Simulation summary

* CdSn3Se2Te2 [R3m]: mBEEF (remark: doubtful: the gap is so narrow that the bands may be crossed or inverted) calculated band gap 0.0 eV